Computed values

With r2SCAN+rVV10, we obtain for ZnO, layered hexagonal, buckling suppressed by constraint, Mg dopant on 16.7% of cation sites (in-plane cell vectors of the wurtzite phase's (0001) plane scaled by -3% biaxial strain, one special quasi-random Zn40Mg8O48 cell) an average Bader charge of Zn of 1.26 e, an average Bader charge of Mg of 1.74 e and an average Bader charge of O of -1.34 e.